First-principles data

Q: What does r2SCAN+rVV10 shifted to the HSE06 gap give for C13H13ClN2O2 in P21?
A: The refractive index at long wavelengths is 1.78, the electronic permittivity is 3.17, the refractive index at 589 nm is 1.83, the birefringence at long wavelengths is 0.289, the birefringence at 589 nm is 0.327 and the Abbe number is 22.

Task: estimate the r2SCAN+rVV10 result for BaPd2Sb2 in I4/mmm.
Answer: volume 24 Å³/atom